Compound; Symmetry; System; Method; Remark; Result
C2HgN2Se2; C2/m, monoclinic; -; SevenNet-0+D3(BJ) (machine-learned potential); -; average volume per atom 21 Å³/atom
LaP2Pt2Sr; P-3m1, trigonal; +1% biaxial strain in the (0001) plane; PBEsol; -; "average DOS within approximately ±0.2 eV of the Fermi level 0.224 states/eV per atom; strain energy 3.493 meV/atom; average in-plane normal stress (+ tensile, − compressive) 2.715 GPa"
B4InNP4; R3m, rhombohedral; on the lattice of GaB4NP4; GFN1-xTB (tight binding); -; calculated E_g 0.0 eV
Ru2RhAl4; R-3m; -; vdW-DF3-opt1; -; calculated E_g 0.0 eV
C3NH5Cl; -; sheet; PBEsol; doubtful: two programs disagree under PBEsol; hole effective mass m_h* harmonically averaged over directions 2.781 mₑ
As2Mg4PRb; P4/mmm, tetragonal; -; OFR2; doubtful; effective mass of electrons 0.38 mₑ
Se5Te3W4; P3m1, trigonal; -1% biaxial strain in the (0001) plane; rev-vdW-DF2; doubtful: the gap is so narrow that the bands may be inverted; hole effective mass m_h* harmonically averaged over directions 1.669 mₑ
CaTiSiGeO7; P1; -; r2SCAN; -; hole effective mass m_h* harmonically averaged over directions 2.502 mₑ
CrO8SiY2; I-4, tetragonal; -; PBEsol; -; calculated min. direct gap 1.000 eV
beta-BaCu2S2; -; +0.75% uniaxial strain along [110]; r2SCAN; doubtful: the differences between the cells may be largely numerical noise or rounding; lowest ω_opt(Γ) (< 0 if imaginary) 72.03 cm⁻¹
Co3Rh3Pt2; Pmm2; -; WC; -; "average DOS within approximately ±0.2 eV of the Fermi level 1.178 states/eV per atom; electron spin polarization in an energy window around E_F -17.42 %; largest on-site spin moment 1.926 μ_B"
AsGaIn2P2; Cm, monoclinic; -; optB88-vdW; -; calculated min. direct gap 0.262 eV
Al3Ga5SSe7; P3m1, trigonal; at 0.5 GPa; r2SCAN; -; calculated E_g 1.3 eV
Pt6TiZn; P4/mmm, tetragonal; -; PET-MAD-S 1.6 (machine-learned potential); -; average volume per atom 15 Å³/atom
Cl3CsIIn2Tl; Pm, monoclinic; -; PBEsol; without LO-TO splitting; highest-frequency Γ mode without LO–TO splitting 148 cm⁻¹
PbS3Sn2; P-3m1, trigonal; -; mBEEF; -; average volume per atom 25 Å³/atom
CdK2Sb2Sr; P-4m2, tetragonal; -; r2SCAN; doubtful; hole effective mass m_h* harmonically averaged over directions 0.421 mₑ
CoNi2Pd; P4/mmm; -1% biaxial strain in the (001) plane; PBEsol; -; "element-resolved orbital moment for the most magnetic element 0.078 μ_B; strain energy 1.780 meV/atom; average in-plane normal stress (+ tensile, − compressive) -2.561 GPa"
GdScSn; I4/mmm, tetragonal; -; PET-OMat-S (machine-learned potential); -; bulk modulus K 54 GPa
Al2Hg2Y; I4/mmm, tetragonal; -; r2SCAN+SOC; -; formation energy from the elements -0.4 eV per atom
AlFe3Ti2; P4/mmm, tetragonal; on the lattice of V2Fe3Al; WC; doubtful: the average over energy may be far from the value at the Fermi level itself, and can even change the other way; average DOS within approximately ±0.2 eV of the Fermi level 0.857 states/eV per atom
Sc5AgS8; F-43m; +1% biaxial strain in the (111) plane; HSE06; -; "lattice parameter along the a axis 10.78 Å; density 3.127 g cm⁻³; nearest-neighbor distance averaged over all atoms 2.510 Å; shortest Sc–neighbor distance in the first coordination shell 2.467 Å; maximum first-shell Sc–neighbour separation r_max 2.682 Å; ε_zz (z normal to the (111) plane) -0.944 %"
Cr2N4TiV; P2/m, monoclinic; -; HSE06; doubtful; magnetic moment 0.5 Bohr magnetons per atom
AuCa2ClO2; R-3m, rhombohedral; -; rSCAN; -; effective mass of electrons 0.58 mₑ